First-principles data

Q: What does WC give for BaSnS₃ [C2/m] (remark: doubtful: it includes the strain energy of another functional's geometry)?
A: The E_f is -1.13 eV/atom.

Task: estimate the MS1 result for chalcopyrite MgGeAs₂.
Answer: E_f -0.33 eV/atom

Q: What does rev-vdW-DF2 give for SrAuSn₂Si [I4mm]?
A: The E_f is -0.33 eV/atom.

Q: What does r2SCAN+SOC give for GeBi₄STe₆ [P3̄m1] (remark: doubtful: it includes the strain energy of another functional's geometry)?
A: The E_f is -0.18 eV/atom.

Task: estimate the LDA result for LiAu2SbS4 [I-4].
Answer: E_f -0.28 eV/atom

Task: estimate the PBEsol result for W2GeSi3 [Amm2].
Answer: E_f -0.33 eV/atom

Q: What does PBEsol give for BaCaZnBi₂ [Cmc2₁]?
A: The E_f is -0.74 eV/atom.

Task: estimate the PBEsol result for Nb₂IrPt₅ [I4/mmm].
Answer: E_f -0.56 eV/atom